Simulation summary

Within HISS, V3B4 in Immm (under uniaxial strain of -1% in the [100] direction) is found to have a calculated band gap of 0.00 eV.

BaHgSn in P-6m2 was studied in PBEsol (remark: without LO-TO splitting), where its highest zone-center phonon frequency equals 144 cm-1.

InAl3N3As in R3m (ε_biax = +1.5% in the (0001) plane, all other strains zero) was studied in r2SCAN, where its density of states within about 0.2 eV of the Fermi level equals 0.095 states/eV per atom, its energy relative to the unstrained cell equals 5.498 meV/atom and its mean in-plane stress, positive in tension equals 4.084 GPa.

Within r2SCAN, In3GaSb2As6 in P3m1 is found to have a density of 5.338 g/cm³, a mean distance to the nearest neighbour of 2.626 Å, a lattice constant a of 4.576 Å, a lattice constant c of 19.00 Å and a mean distance from the Sb site to its 4 nearest neighbours of 2.652 Å.

Within BEEF-vdW, La3Ni2Au in P4/mmm is found to have a density of states within about 0.2 eV of the Fermi level of 1.011 states/eV per atom, a shear modulus (Hill average) of 16.26 GPa, a Young's modulus (Hill average) of 44.83 GPa, an elastic constant C11 of 91.21 GPa, an elastic constant C12 of 43.51 GPa and an elastic constant C13 of 48.57 GPa.

PtGaAgZn in P4mm was studied in HSE03+SOC (remark: doubtful), where its mean Fermi velocity equals 9.560 10⁵ m/s.

Within LDA, Hf2VW in Fm-3m is found to have a calculated band gap of 0.00 eV.

MgPd2Cu in P4/mmm was studied in PBEsol, where its lowest optical phonon at the zone centre (negative if imaginary) equals 73.24 cm⁻¹.